DFT results

r2SCAN with HSE06 band edges predicts that the O_i defect in LN-type ZnTiO3 (in the growth that favours it most) has an energy of formation for net charge +2 with the electron chemical potential at the VBM of 1.48 eV, an energy of formation for net charge +1 with the electron chemical potential at the VBM of 2.10 eV, an energy of formation for net charge 0 with the electron chemical potential at the VBM of 3.32 eV, an energy of formation for net charge -1 with the electron chemical potential at the VBM of 5.96 eV and an energy of formation for net charge -2 with the electron chemical potential at the VBM of 7.99 eV.
r2SCAN with HSE06 band edges gives the F_O defect in Ba2InO3F [#129] (site 2c at 0.25 0.25 0.92, in the growth that favours it most) (remark: further charges may be stable) an energy of formation for net charge +1 with the electron chemical potential at the VBM of -1.71 eV and an energy of formation for net charge -1 with the electron chemical potential at the VBM of 4.61 eV.
r2SCAN with HSE06 band edges gives the Ca_Ge defect in post-titanite CaGe2O5 (site 4h at 0.11 0.65 0.5, in the growth that favours it most) (remark: further charges may be stable) an energy of formation for net charge 0 with the electron chemical potential at the VBM of 5.85 eV, an energy of formation for net charge -1 with the electron chemical potential at the VBM of 6.83 eV and an energy of formation for net charge -2 with the electron chemical potential at the VBM of 9.34 eV.
r2SCAN with HSE06 band edges predicts that P on Si's site in sillimanite (Al2SiO5) [Pnma] (in the growth that favours it most) has an energy of formation for net charge +1 with the electron chemical potential at the VBM of -3.19 eV, an energy of formation for net charge 0 with the electron chemical potential at the VBM of 2.17 eV and an energy of formation for net charge -1 with the electron chemical potential at the VBM of 7.90 eV.